Calculated properties

We ran rev-vdW-DF2 on the reaction SiH4* → SiH3* + H* on Si-terminated MnP-type RhSi(011) (axes b < a < c) precovered with 4.4 PF3 per nm² (1.58 nm² cell) (remark: this method missed its lab check on clean surfaces' barriers; no saddle was found on the path; it binds differently on the clean surface) and found that its adsorbate-induced change in the proposed pathway's maximum energy with respect to the clean surface (gas reference) is 0.09 eV. When the reaction MoO2(acac)2* → MoO(acac)2* + O* on Mo(321) precovered with 7.8 H per nm² (1.67 nm² cell, acac: acetylacetonate) is calculated with rev-vdW-DF2 (remark: this method missed its lab check on clean surfaces' barriers; the barrier may be far too high, as the path may not begin at the reactant's lowest pose; the clean surface was searched harder than the layer; no saddle was found on the path), the adsorbate-induced change in the proposed pathway's maximum energy with respect to the clean surface (gas reference) is 1.05 eV. When the reaction Sc(MeCp)3* → Sc(MeCp)2* + (MeCp)* on Al/Sc-terminated Al3Sc(111) precovered with 6.9 H per nm² (2.03 nm² cell) is calculated with optB88-vdW//rev-vdW-DF2 (remark: the same calculation in rev-vdW-DF2 missed its lab check on clean surfaces' barriers; the barrier may be too high, as the path starts above the reactants' lowest state; the surface itself rearranges; the search may have missed a lower arrangement of the layer; no saddle was found on the path; the clean surface's value is doubtful), the adsorbate-induced change in the proposed pathway's maximum energy with respect to the clean surface (gas reference) is -0.02 eV.